Within r²SCAN-D4//ωB97X-D3(BJ), an intermediate of the gas-phase ligand exchange RhCl(PF3)2 + BH3 → RhH(PF3)2 + BH2Cl (singlet, with both the old and the new bonds) (remark: not checked against measurements) is found to have an enthalpy change from the free reactants at 298 K of -177.1 kJ/mol.